With r2SCAN+SOC, we obtain for a (1 0 0)-oriented surface of Ti5Ge in Cmmm (3.9 Å thin film) a work function of 3.73 eV.
Calculations on Zn3Se2Te in P31m with GGA-PBEsol yield an energy of formation of -0.56 eV/atom.